DFT results

NbFeP (P21/m) by r²SCAN → heat of formation -0.76 eV per atom
orthorhombic CuBSe2 (Pna21) by r2SCAN shifted to the HSE06 gap → n∞ 2.79, ε∞ 7.80, RI at 589 nm 3.00, static electronic birefringence 0.075, refractive-index anisotropy at 589 nm 0.106, Abbe coefficient 11